First-principles data

* C12H14AgF6N6Sb (C2/c): r2SCAN+rVV10 field gradient Vzz (Ag) -25.1 ×10²¹ V/m², field gradient's asymmetry (Ag) 0.18, field gradient Vzz (Sb) 2.25 ×10²¹ V/m², field gradient's asymmetry (Sb) 0.53, quadrupole coupling size (Sb) 29.5 MHz, highest NQR line (Sb) 8.43 MHz